Q: What does HSE06 give for N on O's site next to Sr on Zr's site in monoclinic ZrO2 (P21/c) (charge +2, spin 1/2, on the O site with 3 Zr at a mean 2.09 Å, about C1 symmetry, nucleus: O with 4 Zr at 2.13 to 2.28 Å, 2.55 Å from the atom with the most spin)?
A: The principal ¹⁷O hyperfine value (smallest in size) is -6.02 MHz, the principal ¹⁷O hyperfine value (middle in size) is -6.08 MHz, the principal ¹⁷O hyperfine value (largest in size) is -15.8 MHz and the core-polarization part of the isotropic ¹⁷O hyperfine coupling is 2.33 MHz.